At the DFT-r2SCAN level, an In atom (neighbours O at 2.14, 2.14, 2.15, 2.18 and 2.22 Å; nearest metal Ga at 3.03 Å; 2.02 Å from the defect) at an O vacancy (charge +2; the missing O was bonded to 3 In; nearest metals In at 2.0 Å, In at 2.3 Å, In at 2.4 Å, Ga at 3.1 Å and Ga at 3.4 Å) in amorphous phase of In-Ga-Zn-O with 3:2:1 cation stoichiometry (remark: not checked against measurements; a learned potential made the glass; without the cell's charged background, about 0.2 eV higher per unit of positive charge; with the core hole its sign may differ) shows an initial-state In 1s binding energy relative to the average for indium in the defect-free film of 0.86 eV and an initial-state In 1s core-level shift (CLS) from the same atom's binding energy in the pristine structure of 0.56 eV.
At the DFT-r2SCAN level, the Ta-O pair (Ta on Mo's site and interstitial O) in Mo (space group Im-3m) (108-site supercell) shows a Ta–O interatomic distance (most energetically favourable geometry identified) of 2.12 Å.
According to HISS, Tc_Si in β-Si₃N₄ (space group P6₃/m) (net spin 3 μB at charge -4 and 2 μB at charge -5) (remark: one charge is never the lowest (negative U); an unsure charge correction; such values missed their lab check) has a vertical emission energy for radiative electron capture at charge state -4 of 0.78 eV, a vertical optical transition energy for electron ionization at q = -5 of 2.02 eV, a vertical emission energy for radiative hole capture at charge state -5 of 4.61 eV and an E_abs for hole photoemission to the valence band from q = -4 (vertical) of 5.84 eV.
According to rev-vdW-DF2//r2SCAN+rVV10, the reaction O-H* + HfCp(NMe2)3 → O-Hf(C5H5)(NMe2)2* + HNMe2 (first ligand exchange) on hydroxylated hexagonal La2O3(0001), with 10.0 OH per nm² (1.20 nm² cell) (remark: not checked against measurements; includes a rearrangement of the surface) has an E_ads before reaction (negative = bound) of -1.12 eV.
According to ωB97M-V//ωB97X-D3(BJ), gaseous SbH(OSiMe3) (name: hydrido(trimethylsiloxo)antimony) (remark: not checked against measurements) has an adiabatic electron affinity Eea of 1.36 eV.
At the DFT-HSE06 level, a V_N–2F complex near the interface of SiO₂ on the polar GaN faces (1.3 Å into the GaN from interface 1, the Ga face, (0001), of GaN against SiO2) (remark: one site in one model; the defect moves or rebonds away from this site; includes a wider rearrangement of the stack; a lower state of another sort isn't counted; its rebonding leaves an atom further out short of a bond; not checked against measurements) shows a binding energy (positive if bound) relative to 2 separate atoms of interstitial F 4.9 Å into the GaN (Fermi level at the VBM of GaN) of 7.91 eV and a binding energy (positive if bound) relative to 2 separate atoms of interstitial F 4.9 Å into the GaN (Fermi level at mid-gap of GaN) of 7.91 eV.
At the r2SCAN on HSE06 geometries level, Co_Ti in rutile (TiO₂) (charge -1, spin 2, about D2h symmetry, nucleus: Ti with 6 O at 1.94 to 1.99 Å, 3.55 Å from the atom with the most spin, mean of 4 alike) (remark: hardly checked against measurements for such a metal; the ground state is unsure; in a test radical the isotropic part was over 25% off the all-electron value) shows a ⁴⁷Ti Fermi contact term a_iso of -0.17 MHz and a ⁴⁷Ti anisotropic hyperfine coupling b (A∥ = a + 2b) of -0.20 MHz.
At the RPBE//rev-vdW-DF2 level, SiH₂I₂ adsorbed on F-precovered (16.3 nm⁻²) Si-terminated NbSi₂(101̄2) (1.53 nm² cell) (remark: the same calculation in rev-vdW-DF2 missed its lab check on clean surfaces; the surface itself rearranges; it may split as it lands; the layer has a lower arrangement that the search missed; may include a further rebuilding of the surface) shows an E_ads (negative if bound) of 0.17 eV.
At the LAK on r2SCAN geometries level, an O atom (bonded to 4 In; 3.52 Å from the defect) at an O vacancy holding two H (charge +2; as one H on metal and a hydroxyl; the missing O was bonded to 2 In and 2 Zn; nearest metals Zn at 2.2 Å, In at 2.2 Å, Zn at 2.3 Å, In at 2.6 Å and In at 2.9 Å) in a-In-Zn-O (cation ratio In:Zn = 2:1) (remark: such values missed their lab check; a learned potential made the glass; includes a lasting rearrangement of the glass) shows a C_Q (e²qQ/h) of ¹⁷O of 1.61 MHz.
According to harmonic transition-state theory on rev-vdW-DF2, the reaction iPr-dad* → CH3CH(CH3)NCHCNCH(CH3)CH3* + H* on Co/Si-terminated CoSi2(110) (iPr-dad: 1,4-diisopropyl-1,4-diazabutadiene) (remark: this method missed its lab check on barriers) has a log10(k1/s⁻¹), forward step, T = 200 °C of 10.2, a log10(k1/s⁻¹), forward step, T = 300 °C of 10.8, a log10(k1/s⁻¹), forward step, T = 400 °C of 11.2, a log10 of the reverse rate constant in s⁻¹ at 300 °C, per site at unit coverages of 8.2 and a log10 of the reactive sticking coefficient at 300 °C of 0.0.
At the HSE06 on r2SCAN geometries level, an O atom (bonded to 3 In at 2.07 to 2.09 Å) in amorphous phase of In-Ga-Zn-O with 10:1:1 cation stoichiometry (defect-free, quenched sample 6) (remark: such values missed their lab check; a learned potential made the glass) shows a C_Q (e²qQ/h) of ¹⁷O of 5.22 MHz.
At the DD-PBE0 on HSE06 geometries level, a nearest-neighbor V_Ge–As_Ge pair in α-Ge (at the measured lattice, charge -2, spin 1/2, about Cs symmetry, nucleus: Ge with 4 Ge at 2.46 to 2.53 Å, 2.53 Å from the atom with the most spin, mean of 2 alike) (remark: probably depends on the cell's size; sensitive to the k-mesh) shows a spin-up minus spin-down electron count in the atom's Voronoi cell of 0.058 electrons.